{"compound": "gas-phase bond fission of SbF₃ yielding SbF₂ + F", "method": "PBE0-D3(BJ)//ωB97X-D3(BJ)", "remark": "not checked against measurements", "bond dissociation energy at 0 K [eV]": 4.82}
{"compound": "gas-phase dissociation ZnCl(NMe2) → Zn(NMe2) + Cl", "method": "ωB97M-V//ωB97X-D3(BJ)", "remark": "not checked against measurements", "bond dissociation energy at 0 K [eV]": 4.62}
{"compound": "gas-phase dissociation ZnMe2(NMe3) → ZnMe(NMe3) + CH3", "method": "B2GP-PLYP-D3(BJ)//ωB97X-D3(BJ)", "remark": "not checked against measurements", "bond dissociation energy at 0 K [eV]": 3.10}
{"compound": "the gas-phase dissociation SiH2(OiPr) → SiH2 + OiPr", "method": "CCSD(T)//ωB97X-D3(BJ)", "remark": "not checked against measurements", "bond dissociation energy at 0 K [eV]": 3.81}
{"compound": "gas-phase bond fission of FCO yielding CO + F", "method": "CCSD(T)//ωB97X-D3(BJ)", "remark": "not checked against measurements", "bond dissociation energy at 0 K [eV]": 1.41}
{"compound": "gas-phase dissociation TiCl3(OiPr) → TiCl3 + OiPr", "method": "PBE0-D3(BJ)//ωB97X-D3(BJ)", "remark": "not checked against measurements", "bond dissociation energy at 0 K [eV]": 4.02}
{"compound": "gas-phase dissociation SiMe2I → SiMeI + CH3", "method": "PBE0-D3(BJ)//ωB97X-D3(BJ)", "remark": "not checked against measurements", "bond dissociation energy at 0 K [eV]": 2.55}
{"compound": "dissociation of gaseous Ti(NH₂) into Ti and NH₂", "method": "r²SCAN-D4//ωB97X-D3(BJ)", "remark": "not checked against measurements; a ground state's spin is unsure", "bond dissociation energy at 0 K [eV]": 3.99}
{"compound": "gas-phase dissociation CoCp(NH3) → Co(NH3) + Cp", "method": "PBE0-D3(BJ)//ωB97X-D3(BJ)", "remark": "not checked against measurements; a ground state's spin is unsure", "bond dissociation energy at 0 K [eV]": 3.38}
{"compound": "gas-phase bond fission of Nb(O)H yielding NbH + O", "method": "r²SCAN-D4//ωB97X-D3(BJ)", "remark": "not checked against measurements", "bond dissociation energy at 0 K [eV]": 7.60}
{"compound": "gas-phase dissociation SnCl2(NMe2)2 → SnCl(NMe2)2 + Cl", "method": "r²SCAN-D4//ωB97X-D3(BJ)", "remark": "not checked against measurements", "bond dissociation energy at 0 K [eV]": 3.42}
{"compound": "gas-phase dissociation RuMeCl3 → RuMeCl2 + Cl", "method": "PBE0-D3(BJ)//ωB97X-D3(BJ)", "remark": "not checked against measurements; a ground state's spin is unsure", "bond dissociation energy at 0 K [eV]": 2.52}